Compound	Space group	Theory	Result
Al3Y2Ge	Pmm2	r2SCAN	mean Bader charge (Y) 1.56 e; mean Bader charge (Ge) -2.45 e
YPuO2Te	I4mm	r2SCAN	mean Bader charge (Y) 2.13 e; mean Bader charge (Pu) 1.94 e; mean Bader charge (O) -1.38 e; mean Bader charge (Te) -1.31 e
cubic lanthanum oxide	-	r2SCAN	mean Bader charge (La) 2.10 e; mean Bader charge (O) -1.40 e
AgYBaTeSe2	Cmcm	r2SCAN+rVV10	mean Bader charge (Ag) 0.03 e; mean Bader charge (Ba) 1.45 e; mean Bader charge (Y) 1.94 e; mean Bader charge (Te) -1.00 e; mean Bader charge (Se) -1.21 e
TcAg2NaBr8	P2/m	r2SCAN+rVV10	mean Bader charge (Na) 0.87 e; mean Bader charge (Ag) 0.59 e; mean Bader charge (Tc) 1.42 e; mean Bader charge (Br) -0.43 e
NiNaF4	P21/c	r2SCAN+U	mean Bader charge (Na) 0.91 e; mean Bader charge (Ni) 1.76 e; mean Bader charge (F) -0.67 e
La4TeSeS2	P2/m	r2SCAN+rVV10	mean Bader charge (La) 1.53 e; mean Bader charge (Te) -1.38 e; mean Bader charge (Se) -1.45 e; mean Bader charge (S) -1.64 e
Sb2CNH3F14	P21/m	r2SCAN+rVV10	mean Bader charge (Sb) 3.40 e; mean Bader charge (C) 2.37 e; mean Bader charge (N) -1.09 e; mean Bader charge (H) 0.54 e; mean Bader charge (F) -0.69 e
Pt2Mg	Cmcm	r2SCAN	mean Bader charge (Mg) 1.64 e; mean Bader charge (Pt) -0.82 e
Fe2NaI8	C2/m	r2SCAN+U+rVV10	mean Bader charge (Na) 0.86 e; mean Bader charge (Fe) 1.13 e; mean Bader charge (I) -0.39 e
Al3Pt4ScSr2	P-4m2	r2SCAN	mean Bader charge (Sr) 1.40 e; mean Bader charge (Sc) 1.55 e; mean Bader charge (Pt) -2.37 e; mean Bader charge (Al) 1.71 e
Re6TlSe8Cl3	P-1	r2SCAN	mean Bader charge (Tl) 0.76 e; mean Bader charge (Re) 0.79 e; mean Bader charge (Se) -0.46 e; mean Bader charge (Cl) -0.61 e
Rh5Mg2B2Sb	P4/mbm	r2SCAN	mean Bader charge (Mg) 1.64 e; mean Bader charge (Rh) -0.71 e; mean Bader charge (B) -0.06 e; mean Bader charge (Sb) 0.39 e
CuPd6Sr2Ge	C2/m	r2SCAN	mean Bader charge (Sr) 1.43 e; mean Bader charge (Pd) -0.52 e; mean Bader charge (Cu) -0.05 e; mean Bader charge (Ge) 0.32 e
SnPt2Mg3Ca2	Cm	r2SCAN	mean Bader charge (Ca) 1.36 e; mean Bader charge (Mg) 1.25 e; mean Bader charge (Pt) -2.92 e; mean Bader charge (Sn) -0.63 e
GaLiH3	P21/c	r2SCAN	mean Bader charge (Li) 0.90 e; mean Bader charge (Ga) 0.70 e; mean Bader charge (H) -0.53 e
V2Ac3LiO9	C2	r2SCAN+U	mean Bader charge (Li) 0.90 e; mean Bader charge (Ac) 2.29 e; mean Bader charge (V) 2.16 e; mean Bader charge (O) -1.34 e
Y6Te5Se	C2/m	r2SCAN+rVV10	mean Bader charge (Y) 1.61 e; mean Bader charge (Te) -1.52 e; mean Bader charge (Se) -2.09 e
RuIr3Cu2B3	Amm2	r2SCAN	mean Bader charge (Ru) 0.10 e; mean Bader charge (Ir) -0.34 e; mean Bader charge (Cu) 0.17 e; mean Bader charge (B) 0.19 e
SnPtS	Pca21	r2SCAN	mean Bader charge (Pt) -0.46 e; mean Bader charge (Sn) 1.07 e; mean Bader charge (S) -0.61 e
BaCuPO4Cl	P212121	r2SCAN+U	mean Bader charge (Ba) 1.68 e; mean Bader charge (Cu) 1.26 e; mean Bader charge (P) 3.86 e; mean Bader charge (O) -1.51 e; mean Bader charge (Cl) -0.78 e
BiYSr2O6	C2/m	r2SCAN	mean Bader charge (Sr) 1.63 e; mean Bader charge (Y) 2.22 e; mean Bader charge (Bi) 2.61 e; mean Bader charge (O) -1.35 e
AlY2	P63/mmc	r2SCAN	mean Bader charge (Y) 1.17 e; mean Bader charge (Al) -2.35 e
CoMn2	I4/mmm	r2SCAN	mean Bader charge (Mn) 0.27 e; mean Bader charge (Co) -0.53 e